First-principles data

Task: estimate the r²SCAN result for the Ga-vacancy pair (Ga_Al–V_O) in α-aluminium oxide (charge 0) (remark: such values missed their lab check).
Answer: initial-state O 1s binding-energy shift from the perfect crystal (mean over 2 atoms 2.4 Å from the defect's centre, the lower in value of 2 sorts there) -0.23 eV, initial-state O 1s binding-energy shift from the perfect crystal (mean over 2 atoms 2.4 Å from the defect's centre, the higher in value of 2 sorts there) 0.03 eV, initial-state O 1s binding-energy shift from the perfect crystal (one atom 2.7 Å from the defect's centre) 0.31 eV, initial-state O 1s binding-energy shift from the perfect crystal (mean over 2 atoms 2.8 Å from the defect's centre) 0.18 eV, initial-state O 1s binding-energy shift from the perfect crystal (one atom 3.0 Å from the defect's centre) 0.13 eV and initial-state O 1s binding-energy shift from the perfect crystal (one atom 3.1 Å from the defect's centre, the lower in value of 2 sorts there) 0.32 eV

Task: estimate the PBE0-D3(BJ) result for the gas-phase reaction SiMe3(NHtBu) → SiMe3(NH2) + Me2C=CH2.
Answer: magnitude of the transition state's imaginary frequency 787 cm-1, C-H distance in the transition state (breaking bond) 1.768 Å, N-C distance in the transition state (breaking bond) 1.631 Å and N-H distance in the transition state (forming bond) 1.110 Å

Task: estimate the rev-vdW-DF2 result for the reaction BH2OC(CH3)(CHC(CH3)(O))* → acac* + BH2* on Ir(211) (acac: acetylacetonate) (remark: this method missed its lab check; a bond is so stretched that an adsorbate may be little more than its pieces; the barrier may be far too high, as the path may not begin at the reactant's lowest pose; the saddle is mainly another motion than the bond's breaking; further bonds break past the saddle).
Answer: activation barrier from the adsorbed reactant 0.81 eV

Q: What does r²SCAN give for wurtzite Al0.83Sc0.17N doped with 16.7% Y on the cation sites (stress-free, one quasi-random Al32Sc8Y8N48 cell, single domain) (remark: not checked against measurements)?
A: The piezoelectric constant e33 is 2.17 C/m², the piezoelectric constant e31 is -0.70 C/m², the piezoelectric constant e15 is -0.33 C/m² and the piezoelectric constant e31,f of a clamped film is -1.89 C/m².

Q: What does transition-state theory on HSE06-D3(BJ)//r2SCAN+rVV10 give for the reaction O-SiHCl2* + NH3 → O-SiHCl(NH2)* + HCl (co-reactant's ligand exchange; following O-H* + SiHCl3 → O-SiHCl2* + HCl; the grafted Si is bonded to one O of the surface) on α-cristobalite SiO2(101) terminated by 4.9 non-geminal single silanol groups per nm² (1.63 nm² cell) (remark: r2SCAN+rVV10 missed its lab check on barriers; the products lie above the transition state)?
A: The log10 of the rate of crossing the barrier in s⁻¹ (from the gas at 1 Torr, per free site, 100 °C) is 2.6, the log10 of the rate of crossing the barrier in s⁻¹ (from the gas at 1 Torr, per free site, 200 °C) is 2.2, the log10 of the rate of crossing the barrier in s⁻¹ (from the gas at 1 Torr, per free site, 300 °C) is 2.0, the log10 of the rate of crossing the barrier in s⁻¹ (from the gas at 1 Torr, per free site, 400 °C) is 1.8, the log10 of the rate constant of crossing the barrier in s⁻¹ (from the adsorbed state, 100 °C) is 5.8 and the log10 of the rate constant of crossing the barrier in s⁻¹ (from the adsorbed state, 200 °C) is 7.1.

Task: estimate the r²SCAN result for one additional O atom incorporated in an amorphous Ta4N5 matrix (in one cell, at the highest saddle of the easiest endless path, with nearby atoms Ta 1.99, Ta 2.04, Ta 2.18, Ta 2.34 Å away, without zero-point energy) (remark: not checked against measurements; a lower path may have been missed; for H in metallic glasses such barriers are mostly above the measured ones; a learned potential made the glass).
Answer: activation energy of permeation (per atom, from triplet O2 gas) -0.67 eV

Task: estimate the ωB97M-V//ωB97X-D3(BJ) result for the dissociation of V(NH2)⁺ into V⁺ and NH2 in the gas phase (remark: not checked against measurements).
Answer: dissociation energy at 0 K 3.47 eV

Task: estimate the CCSD(T)//PBE0-D3(BJ) result for the gas-phase reaction SiCl(CH3)3 → SiCl(CH2)(CH3)2 + H (remark: not checked against measurements).
Answer: reaction enthalpy at 298 K 424.4 kJ/mol

Q: What does r2SCAN+rVV10 on rev-vdW-DF2 geometries give for an ordered monolayer of the phosphonic acid C11H25O4P (R-PO(OH)2 → RPO3H* + ½ H2, R = 11-hydroxyundecyl) on clean cobalt (0001) surface (4.76 molecules per nm², 1 per cell) (remark: this kind of calculation missed its lab check; such changes were mostly too negative)?
A: The change in work function on coating is -1.33 eV.

Q: What does ωB97M-V//ωB97X-D3(BJ) give for the gas-phase dissociative ionization e⁻ + Os(OH)3 → Os(OH)2⁺ + OH + 2 e⁻ (remark: not checked against measurements; includes a large, rough spin-orbit shift; a ground state's spin is unsure)?
A: The thermochemical threshold energy at 0 K is 11.51 eV.

Task: estimate the r2SCAN on r2SCAN+rVV10 geometries result for intact adsorbed SiH3(NiPr2) on amorphous HfO2 with 6.7 OH per nm² (coverage 0.84 per nm²) (remark: one small patch, and a learned potential made the glass).
Answer: shift of the vacuum level by the adsorbate (relative to the adsorbate-free surface) -0.34 eV

Task: estimate the HSE06 (partly with r2SCAN force constants) + T-matrix and Boltzmann transport result for In incorporated on the Ge sublattice (In_Ge) in zinc blende Ge0.5Si0.5 (ordered model, charge -1, no free-carrier scattering, 1e20 defects/cm³) (remark: the same calculation in r2SCAN missed its lab check on dopants that give free carriers; the real, disordered material conducts heat much less well).
Answer: mean phonon-defect scattering rate from the force-constant change alone (0.5 THz) 0.0038 ns⁻¹, mean phonon-defect scattering rate from the force-constant change alone (1 THz) 0.059 ns⁻¹, mean phonon-defect scattering rate from the force-constant change alone (1.5 THz) 0.34 ns⁻¹, mean phonon-defect scattering rate from the force-constant change alone (2 THz) 1.9 ns⁻¹, mean phonon-defect scattering rate from the force-constant change alone (3 THz) 55 ns⁻¹ and mean phonon-defect scattering rate from the force-constant change alone (4 THz) 31 ns⁻¹

Task: estimate the r²SCAN result for substitutional Au (Au_Si) in elemental silicon (Si) (net spin 2 μB at charge +1 and 1 μB at charge 0) (remark: the spin is unsure; this method missed its lab check).
Answer: transition level above valence band (+1/0) 0.13 eV and transition level below conduction band (+1/0) 0.65 eV
Measurements on Si (Fd-3m) find a defect level above the valence band of 0.35 eV (for Au, donor) and a defect level below the conduction band of 0.76 eV (for Au, donor level).

Q: What does HISS + one-dimensional multiphonon theory with HSE06 coupling give for a N interstitial (N_i) in indium gallium zinc oxide (InGaZnO4) in P2/m (with its cations ordered, net spin 0 μB at charge +3 and 1 μB at charge +2) (remark: an unsure charge correction; other routes probably dominate; depends on where the coupling is taken; such values missed their lab check badly, and real capture can be far faster)?
A: The direct multiphonon capture cross-section at 300 K (electron capture at charge +3) is 2.4e-18 cm².

Q: What does HSE give for Sb incorporated on the N sublattice (Sb_N) in beta-trisilicon tetranitride in P6_3/m (charge +1, spin 1/2, on the N site with 3 Si at a mean 1.74 Å, about Cs symmetry, nucleus: Sb with 3 Si at 2.41 to 2.61 Å and 2 N at 2.69 Å, part of the defect and with the most spin) (remark: this charge is never the stable one)?
A: The net f spin on the atom (in its PAW sphere) is 0.001 electrons.

Q: What does r²SCAN give for V substituting for Au at an intrinsic stacking fault (ISF) on (111) in gold (Au) in Fm-3m (remark: this method missed its lab check; an electronic state is unsure)?
A: The change in the fault energy per 1% of sites (estimated for a dilute random solution) is 3.3 mJ/m².

Q: What does RPBE//rev-vdW-DF2 give for *SiH2 → *SiH + *H on NiSi2(111) (Si-terminated)?
A: The activation barrier from the adsorbed reactant is 0.37 eV.

Q: What does LAK on r2SCAN geometries give for InP (F-43m) with a substitutional tin concentration of 1.2×10²¹ cm⁻³ (6.25% of the indium sublattice) (periodic array of neutral dopants, at the undoped r2SCAN+rVV10 lattice, no spin-orbit coupling) (remark: not checked against measurements; its carriers are neither clearly free nor bound)?
A: The shift on doping of the lowest level into which the conduction band edge splits (majority spin) is -0.270 eV, the spectral weight of the lowest level into which the conduction band edge splits (majority spin) is 85 %, the shift on doping of the second-lowest level into which the conduction band edge splits (majority spin) is 0.710 eV and the spectral weight of the second-lowest level into which the conduction band edge splits (majority spin) is 13 %.

Task: estimate the r2SCAN+rVV10 result for NaCl-type Zn0.67Mg0.33O with Be substituting 8.33% of the cations (stress-free, one quasi-random Zn28Mg16Be4O48 cell).
Answer: effective coordination number of O 4.7 and mean bond length of O 1.997 Å

Q: What does RPBE on rescaled r2SCAN geometries give for a free-standing 0.73 nm diameter [10-10] nanowire of TaN in P-6m2 (20 atoms per repeat, as Ta10N10, 300 K, current along the wire) (remark: not checked against measurements)?
A: The ballistic conductance (Fermi level shifted by -0.2 eV) is 1.40 G₀, the ballistic conductance (Fermi level shifted by -0.1 eV) is 1.28 G₀, the ballistic conductance (Fermi level shifted by +0.1 eV) is 0.953 G₀ and the ballistic conductance (Fermi level shifted by +0.2 eV) is 0.863 G₀.

Task: estimate the r2SCAN-D4//PBE0-D3(BJ) result for the gas-phase reaction IrCp(CO)(CNMe) → IrCp(CO) + CNMe (CNMe: methyl isocyanide) (remark: not checked against measurements; a ground state's spin is unsure).
Answer: bond dissociation enthalpy at 298 K 295.5 kJ/mol

Q: What does HSE give for Nb incorporated on the Mg sublattice (Nb_Mg) in magnesia (MgO) (in its lowest form at each charge) (remark: the supercell may bias an open shell's anisotropy; not checked against measurements)?
A: The lowest principal value of the elastic dipole (positive if it expands the crystal) (charge +1, Fermi level at the valence band top) is 6.1 eV, the middle principal value of the elastic dipole (positive if it expands the crystal) (charge +1, Fermi level at the valence band top) is 6.1 eV and the highest principal value of the elastic dipole (positive if it expands the crystal) (charge +1, Fermi level at the valence band top) is 8.4 eV.

Task: estimate the rev-vdW-DF2 result for Al(CH3)2Cl on Rh(111) (remark: some starts fell apart, so it may be short-lived).
Answer: shortest bond from adsorbate Al to surface Rh 2.45 Å, shortest bond from adsorbate C to surface Rh 2.18 Å, Al-C bond length within the adsorbate 2.27 Å and Al-Cl bond length within the adsorbate 2.13 Å

Task: estimate the r2SCAN on HSE06 geometries result for the N-vacancy pair (N_C–V_C) in 4H-carborundum in P6_3mc (4H polytype, charge 0, spin 1/2, on the hexagonal site of C and the quasi-cubic site of C, about Cs symmetry, nucleus: C with 4 Si at 1.87 to 1.89 Å, 1.88 Å from the atom with the most spin, mean of 2 alike) (remark: in a test radical the isotropic part was over 25% off the all-electron value).
Answer: isotropic ¹³C hyperfine coupling a 7.85 MHz and axial ¹³C hyperfine coupling b (A∥ = a + 2b) 2.02 MHz